Calculated properties

HfTiTa4Nb2C8 in #2; LAK (remark: doubtful: it includes the strain energy of another functional's geometry); energy of mixing from TiTa2NbC4 and HfTa2NbC4 in the C2/m structure: 3.500 meV/atom